First-principles data

Q: What does r2SCAN+rVV10 give for ZnHf in P4/nmm?
A: The formation energy is -0.17 eV/atom.

Q: What does r2SCAN give for TiZr4TaN6 in P4mm?
A: The formation energy is -1.76 eV/atom.

Q: What does RPA@r2SCAN give for CaMgS2 in R-3m (remark: doubtful: it includes the strain energy of another functional's geometry)?
A: The formation energy is -2.15 eV/atom.

Q: What does rSCAN give for Zn2Hg2SeTe3 in P-4m2 (remark: doubtful: it includes the strain energy of another functional's geometry)?
A: The formation energy is -0.40 eV/atom.

Q: What does PBEsol give for Ac4N2S3 in C2/m?
A: The formation energy is -1.85 eV/atom.

Task: estimate the HSE06 result for BiLiK2 in Cmcm.
Answer: formation energy -0.50 eV/atom

Q: What does TM give for Si3Ge2Sn in I-4m2?
A: The formation energy is 0.07 eV/atom.

Q: What does revTPSS give for BaGeF6 (barium fluorogermanate) in Fm-3m?
A: The formation energy is -3.08 eV/atom.